## Ni3AuIn4 (space group Im-3m)
PBEsol+SOC results
computed bandgap energy: 0.00 eV